Simulation summary

With r2SCAN+rVV10, we obtain for the reaction N-Hf(NMe2)3* + NH3 → N-Hf(NH2)(NMe2)2* + HNMe2 (co-reactant's ligand exchange; following N-H* + Hf(NMe2)4 → N-Hf(NMe2)3* + HNMe2; the grafted Hf is bonded to one NH and one NH2 of the surface) on β-Si3N4(0001) with 6.0 NH2 and 6.0 NH per nm² (1.50 nm² cell) a length of the new Hf-N bond in the product of 2.03 Å. Calculations on the reaction HfCl4 → HfCl3* + Cl* (dissociative adsorption) on monolayer h-BN (1.35 nm² cell) with r2SCAN+rVV10 yield a length of the new Hf-N bond in the product of 2.48 Å and a length of the new Cl-B bond in the product of 2.02 Å. With r2SCAN+rVV10, we obtain for the reaction N-H* + HfCl4 → N-HfCl3* + HCl (first ligand exchange) on α-cristobalite SiO2(101) with 4.9 NH2/nm² (1.63 nm² supercell) (remark: the surface is metastable, as it has a lower form) a length of the new Hf-N bond in the product of 2.06 Å.